Calculated properties

With r²SCAN+U, we obtain for ilmenite cobalt titanate a pressure coefficient of the band gap dE_g/dP of -10.5 meV/GPa, a calculated hydrostatic deformation potential of the gap (dE_g/dlnV) of 2.01 eV, a calculated a$_{V}$ (lowest direct gap) of 1.95 eV, a logarithmic volume derivative of the magnetic moment of 0.04 and an inverse volume compressibility of 191 GPa.
With r²SCAN+U, we obtain for usovite-type Ba$_{2}$CaCuV$_{2}$F$_{14}$ a Pugh's ductility index (B/G) of 1.95, a longitudinal sound velocity v$_{L}$ of 4.61 km s⁻¹, a transverse acoustic velocity of 2.55 km s⁻¹, an average elastic wave velocity v$_{m}$ of 2.84 km s⁻¹, a Debye temperature T$_{D}$ of 353 K and a minimum lattice contribution to the thermal conductivity of 0.94 W/mK.
With r²SCAN+rVV10, we obtain for the cesium sodium barium bromide CsNaBaBr$_{4}$ [P2$_{1}$/m, no. 11] an avg. Bader vol. (Cs) of 41.1 Å^3, an avg. Bader vol. (Na) of 9.7 Å^3, an avg. Bader vol. (Ba) of 28.6 Å^3 and an avg. Bader vol. (Br) of 45.4 Å^3.
Calculations on NpBr$_{3}$F [Ima2, no. 46] with r²SCAN+rVV10 yield an E_above_hull of 45 meV per atom, a cohesive energy per atom of 4.20 eV per atom, a density of 5.89 g/cc and a formation energy with SOC of -2.136 eV per atom.
Calculations on Cs$_{2}$MnSiO$_{4}$ [Cmc2$_{1}$, no. 36] with r²SCAN + spin-orbit coupling yield a magnetic anisotropy constant K of 0.022 MJ/m³ and an E$_{MAE}$ of 0.021 meV per magnetic atom.
Calculations on the rubidium gold bromide Rb$_{3}$AuBr$_{6}$ [Immm, no. 71] with r²SCAN+rVV10 yield a calculated smallest direct gap including spin–orbit coupling (SOC) of 1.03 eV.
With r²SCAN, we obtain for the silver scandium fluoride Ag$_{7}$ScF$_{12}$ [R-3, no. 148] a calculated energy gap E$_{g}$ in the insulating spin channel of 1.92 eV.
Calculations on the Hf-Pd-Zn compound HfPd$_{6}$Zn [P4/mmm, no. 123] with r²SCAN yield an avg. Bader vol. (Hf) of 12.2 Å^3, an avg. Bader vol. (Pd) of 16.3 Å^3 and an avg. Bader vol. (Zn) of 11.6 Å^3.